Crystal & Space group & System & Functional & Result \\
\hline
SbTaP2I2 & P-6m2 & at 2 GPa & DFT (PBEsol) & N(E) within ~0.2 eV of E$_{F}$ 0.406 states/eV per atom \\
Ni$_{2}$GeSi & Pmn2$_{1}$ & +1.5% (001) biaxial strain & DFT (PBE) & first-shell Ge bond distance (max.) 2.828 Å; relative change in the (001) interplanar spacing -1.715 % \\